Computed values

With SevenNet-l3i5 (machine-learned potential), we obtain for the neutral point defect Co(Si) (next to 7 Co, 3 Ge and 3 Si) in ordered CoGe₀.₅Si₀.₅ in P2₁, no. 4 (32-atom simulation cell, with respect to the elemental phases) an E_form of 1.32 eV.
Calculations on a neutral W-on-Si antisite (site 3 of 4) in W3MoSi8 in P2/m (24-atom cell, from the pure elements) with PBEsol yield an E_form of 4.01 eV.
With MACE-MPA-0+D3(BJ) (machine-learned potential), we obtain for the neutral point defect V(O) (next to 4 Zn) in MgZn₂O₃ in P2₁, no. 4 (24-atom simulation cell, with respect to the elemental phases) an E_form of 4.41 eV.
Calculations on a neutral In-on-Bi antisite in BiInO3 in R32 (30-atom cell, from the pure elements) with r2SCAN (remark: doubtful: it includes the strain energy of another functional's geometry) yield an E_form of -1.61 eV.
With MS2, we obtain for the neutral point defect Hᵢ in Hf₂CS in R3̄m, no. 166 (28-atom simulation cell, with respect to the elemental phases) (remark: doubtful: it includes the strain energy of another functional's geometry) an E_form of 0.82 eV.
With PBEsol, we obtain for the neutral point defect Ge(Si) in ordered Ge₀.₇₅Si₀.₂₅ in R3m, no. 160 (28-atom supercell, Ge-rich conditions) an E_form of 0.00 eV.
With PET-OMat-S (machine-learned potential), we obtain for the neutral point defect V(Se) (site 2 of 3) in a sheet of ordered GeS₀.₂₅Se₀.₇₅ (32-atom simulation cell, with respect to the elemental phases) (remark: doubtful: it relaxed to a cell whose proportions differ from the given one's by over 8%) an E_form of 2.04 eV.
With PBE, we obtain for a neutral Na vacancy in NaBiS2 in R-3m (28-atom cell, from the pure elements) an E_form of 2.99 eV.
With PBE, we obtain for the neutral point defect Pb(Sn) in PbSnSeTe in R3m, no. 160 (28-atom simulation cell, with respect to the elemental phases) (remark: doubtful: it includes the strain energy of another functional's geometry) an E_form of -0.17 eV.
With LDA, we obtain for the neutral point defect Teᵢ in GeBi₃SbTe₇ in P3m1, no. 156 (36-atom simulation cell, with respect to the elemental phases) (remark: doubtful) an E_form of 2.26 eV.
With SevenNet-l3i5 (machine-learned potential), we obtain for the neutral point defect V(O) (next to 3 Al and 1 Mg) in MgZnAl₄O₈ in F4̄3m, no. 216 (28-atom simulation cell, with respect to the elemental phases) an E_form of 7.54 eV.
Calculations on the neutral point defect S(Hg) (site 1 of 2) in ordered Cd₀.₆Hg₀.₄S in R3m, no. 160 (30-atom simulation cell, with respect to the elemental phases) with PBEsol yield an E_form of 2.18 eV.
Calculations on the neutral point defect V(Se) in a sheet of TlGaSSe (36-atom simulation cell, with respect to the elemental phases) with PBE (remark: doubtful) yield an E_form of 0.54 eV.
With PBE, we obtain for a neutral Mg vacancy (site 2 of 2) in MgZnO2 in R3m (32-atom cell, from the pure elements) an E_form of 7.93 eV.
With MACE-MPA-0 (machine-learned potential), we obtain for the neutral point defect V(Si) in zinc blende Si₀.₅Sn₀.₅ (32-atom supercell, Si-rich conditions) an E_form of 0.92 eV.
With PBE, we obtain for the neutral point defect Alᵢ in ordered Ga₀.₅Al₀.₅N in P3m1, no. 156 (32-atom supercell at +1.6% equibiaxial strain parallel to (0001), pure elements as reservoirs) (remark: doubtful: it includes the strain energy of another functional's geometry) an E_form of 9.04 eV.
With r2SCAN, we obtain for the neutral point defect V(O) (site 1 of 3) in K₂WO₄ in C2/m, no. 12 (28-atom simulation cell, with respect to the elemental phases) an E_form of 5.06 eV.
Calculations on the neutral point defect Ni(Sb) in schafarzikite-type NiSb₂O₄ (28-atom simulation cell, with respect to the elemental phases) with PBE (remark: not the ground state; doubtful) yield an E_form of 2.01 eV.
Calculations on the neutral point defect Nb(W) in NbWS₄ in P6̄m2, no. 187 (24-atom simulation cell, with respect to the elemental phases) with PBE+D3(BJ) yield an E_form of -0.72 eV.
With PBE, we obtain for a neutral Pd vacancy in L12 Pd3Sn in Pm-3m (32-atom cell, Sn-rich) an E_form of 0.49 eV.
With Tersoff (force field), we obtain for a neutral Ge interstitial in Ge in P-3m1 (under +1.5% of biaxial strain in the (0001) plane, 36-atom cell, from the pure elements) an E_form of 3.70 eV.
Calculations on the neutral point defect P(Ge) in chalcopyrite ZnGeP₂ in I4̄2d, no. 122 (32-atom simulation cell, with respect to the elemental phases) with PET-OMat-S (machine-learned potential) yield an E_form of 0.89 eV.
With r2SCAN, we obtain for the neutral point defect Ti(Si) (site 2 of 3) in ordered TiSi₀.₇₅Ge₀.₂₅ in P2/m, no. 10 (32-atom simulation cell, with respect to the elemental phases) (remark: doubtful: it includes the strain energy of another functional's geometry) an E_form of 0.68 eV.
Calculations on a neutral Cd-on-As antisite (4-fold site) in BaSrCd4As4 in P-3m1 (30-atom cell, from the pure elements) with PBEsol+D3(BJ) (remark: doubtful: it includes the strain energy of another functional's geometry) yield an E_form of 2.76 eV.